According to DFT-r2SCAN, the N_O defect in melt-quenched amorphous InGaZnO4 (quench rate: 270 K/ps) (at an O site originally bonded to Zn at 2.00 Å, Zn at 2.00 Å, In at 2.09 Å, Ga at 2.26 Å) (remark: a learned potential made the glass; not checked against measurements, and a related check on crystals missed; the RPA puts such levels lower in energy; one site in one model; includes a lasting rearrangement of the glass) has a charge-state transition level (+/-) under the CBM of 0.28 eV.